{"compound": "gas-phase dissociative ionization e⁻ + Cu(PMe3) → Cu + PMe3⁺ + 2 e⁻", "method": "ωB97M-V//ωB97X-D3(BJ)", "remark": "not checked against measurements", "0 K thermochemical limit for the reaction [eV]": 8.57}
{"compound": "the gas-phase oxidative addition Ir(Me-amd)(CO)2 + H2 → IrH2(Me-amd)(CO)2", "system": "Me-amd: N,N'-dimethylacetamidinate", "method": "r²SCAN-D4//ωB97X-D3(BJ)", "remark": "the same calculation in ωB97M-V missed its lab check on transition metals' reaction enthalpies", "ΔrH(298 K) [kJ mol⁻¹]": -20.7}
{"compound": "beta-Si3N4", "space_group": "P63/m", "system": "B on Si's site next to Hf on Si's site, charge -1, C1 but nearly Cs symmetry", "method": "RPBE at r²SCAN's lattice", "shortest B–N bond length at the defect [angstrom]": 1.523}
{"compound": "amorphous SiO2 with one OH group to six Si (modelled as Si36O75H6)", "system": "reaction Si-OH + NH3 → Si-NH2 + H2O of one molecule with one Si-OH bond, at one 1.61 Å bond picked for a low transition state, with the attacked Si bonded to 4 O, and the leaving O to 1 H and 1 Si at an angle of 131° to the bond", "method": "PBE0-D3(BJ) on r²SCAN+rVV10 geometries", "remark": "the glass is a bond-switching model", "calculated electronic gap of the cell at k = 0 before the gas molecule enters [eV]": 8.26, "calculated Eg(Γ) of the cell in the reactant complex [eV]": 6.46, "calculated HOMO–LUMO gap of the product cell at Γ [eV]": 6.85}
{"compound": "gaseous GeF2Cl2", "system": "name: dichlorodifluorogermane", "method": "ωB97M-V//ωB97X-D3(BJ)", "Cl 3p character of the orbital vacated on vertical ionization [%]": 99, "r_rms of the orbital vacated on vertical ionisation [angstrom]": 2.0}
{"compound": "Ir", "space_group": "No. 225", "system": "Cu randomly substituted for Ir, 2.9 for every 100 atomic sites of the perfect crystal", "method": "DFT (PBEsol)", "shortest Cu–Cu distance [angstrom]": 2.62, "smallest separation between any copper atom and its nearest iridium neighbour [angstrom]": 2.68, "shortest Ir–Ir distance [angstrom]": 2.67}
{"compound": "B on Si's site with added H near the interface of HfO2/SiO2 on Si0.75Ge0.25(001) strained to Si", "system": "3.1 Å into Si0.75Ge0.25 from interface 1 (top (001) face of Si0.75Ge0.25, in contact with SiO2)", "method": "DFT (r2SCAN)", "remark": "one site in one model; not checked against measurements", "E_bind of H (isolated-atom reference, positive = stable against loss of the atom), same charge -1 with and without the atom [eV]": 1.42, "hydrogen binding energy referenced to the free atom (Fermi energy at the Si0.75Ge0.25 valence-band maximum, positive if favourable) [eV]": 2.06, "Eb vs. free H atom (EF = Ev + Eg/2 in Si0.75Ge0.25, > 0 if bound) [eV]": 1.78, "H removal energy referenced to the free atom at EF = Ev + Eg of Si0.75Ge0.25 (positive if bound) [eV]": 1.49}
{"compound": "bilayer-stepped 4H-SiC(000-1), otherwise H-saturated", "system": "reaction SiH3* + H* → SiH2* + H2(g) (elimination from an adsorbed fragment; the group's H leaves with the other site's H) at an atom of a step's edge and the lower terrace's nearest (Si-SiH3 and C-H), cell cross-section 2.62 nm² parallel to the surface", "method": "ωB97M-V//r²SCAN+rVV10", "remark": "not checked against measurements", "E_rxn to fully separated products [eV]": 0.88, "ΔEr to the adsorbed product state, prior to desorption [eV]": 0.82, "desorption energy of the gaseous product [eV]": 0.06}
{"compound": "amorphous In-Ga-Zn oxide (In:Ga:Zn = 1:3:6)", "system": "Ga atom (bonded to 4 O; 3.76 Å from the defect) at an O vacancy holding one H (charge -1; as H on metal; the missing O was bonded to 2 Ga and 1 Zn; nearest metals Ga at 1.8 Å, Zn at 2.0 Å, Ga at 2.4 Å, Zn at 2.5 Å and Zn at 3.1 Å)", "method": "DFT (r2SCAN)", "remark": "such values missed their lab check; a learned potential made the glass; it may ionize in a larger cell; metals trap two of the electrons, and in HSE06 such forms are almost never as stable as charge +1", "⁷¹Ga quadrupolar coupling constant C_Q [MHz]": -29.8, "EFG asymmetry parameter η": 0.39}
{"compound": "bare NiSi(010), in the setting Pnma, whose b is the shortest axis", "system": "surface Ni atom (bonded to H and 5 Si, and to Si of the adsorbate; 0.2 Å above the adsorbate-free surface's top heavy atom) beside reacted SiH4 (split into SiH3 (on Ni and Si) and H (on Si)), coverage 0.89 per nm²", "method": "RPBE ΔSCF on r²SCAN+rVV10 geometries", "remark": "its lab check passed, but had no case like this; the thin slab distorts; the surface is metastable, as it has a lower form; its calibration, in a metal, may not carry over; other products may be lower", "Ni 2p3/2 XPS peak position on a Fermi-referenced binding-energy scale calibrated with one measured line [eV]": 853.15}
{"compound": "amorphous In-Zn oxide (In:Zn = 2:1)", "system": "O atom (bonded to 3 In and 1 Zn at 1.97 to 2.18 Å), defect-free, quenched sample 1", "method": "r²SCAN with semicore states", "remark": "such values missed their lab check; a learned potential made the glass", "nuclear quadrupole coupling constant C_Q of ¹⁷O [MHz]": -1.40}
{"compound": "hexagonal GaN", "system": "W_i defect, M_tot = 1 μ_B at q = +3, M_tot = 2 μ_B at q = +2, metastable state at q = +2", "method": "hybrid DFT (HSE06)", "remark": "such values missed their lab check", "PL FWHM (0 K, electron capture, initial charge +3) [eV]": 0.31, "spectral width of the emission at T = 0 K (h⁺ capture, initial q = +2) [eV]": 0.36}
{"compound": "an adatom of K on free-standing monolayer 2H-MoSe2", "method": "r²SCAN+rVV10", "remark": "depends on the cell's size; a carrier spreads over the cell; not checked against measurements", "formation enthalpy of the neutral defect with respect to bcc K [eV]": -0.80}
{"compound": "bimolecular oxidative-addition reaction between IrH(PF3)3(g) and H2(g) producing IrH3(PF3)3(g)", "method": "ωB97X-D3(BJ)", "net charge on the Ir atom in reactant 1 by Hirshfeld partitioning [e]": -0.23, "length of the H-H bond of the second reactant that undergoes reaction [angstrom]": 0.76, "MBO(H–H) for the reacting bond in the second reactant": 1.00}
{"compound": "Mo", "space_group": "No. 229", "system": "free-standing (110) nanofilm (thickness 2.23 nm), 10 ML, T = 300 K, I ∥ [1-1-1], atomic-sphere projection", "method": "DFT (r2SCAN)", "fraction of the ballistic conductance carried by layer 1 from the top [%]": 15.6, "fraction of the ballistic conductance carried by layer 2 from the top [%]": 8.2, "fraction of the ballistic conductance carried by layer 3 from the top [%]": 8.9, "fraction of the ballistic conductance carried by layer 4 from the top [%]": 8.8, "fraction of the ballistic conductance carried by layer 5 from the top [%]": 8.5}
{"compound": "the (10-12)[1-210] symmetric tilt grain boundary in hcp Ru", "system": "pulled along its normal at 0 K with the lateral lattice held, 32-site bicrystal 2.7 Å across at its narrowest with boundaries 13 Å apart, 450 eV cutoff", "method": "DFT (r2SCAN)", "mean lateral stress (at the highest normal stress, tension positive) [GPa]": 18.8, "shear stress on the boundary plane (at the highest normal stress) [GPa]": 0.0}